Computed values

Hf<sub>5</sub>In<sub>2</sub>N<sub>3</sub> (No. 166) was studied in PET-OMat-S (machine-learned potential), where its frequency of the lowest Γ-point optical mode (negative values denote imaginary frequencies) equals 42.66 cm-1. Zn2PtO4 (Cmmm) was studied in MACE-MPA-0 (machine-learned potential), where its frequency of the lowest Γ-point optical mode (negative values denote imaginary frequencies) equals 43.58 cm-1.